We ran HSE06 on MoSe2 (P63/mmc) and found that its hole Fermi surface complexity factor (HSE06) is 1.1, its HSE06 hole DOS mass is 0.80 mₑ, its minimum effective mass of holes over all directions at the HSE06 level is 0.64 mₑ, its largest principal hole effective mass (HSE06) is 1.29 mₑ, its min[E_VB1(k) − E_VB2(k)] for the top two valence bands near the VBM (HSE06) is 0.30 eV and its assured hole Fermi surface complexity factor (HSE06) is 1.1.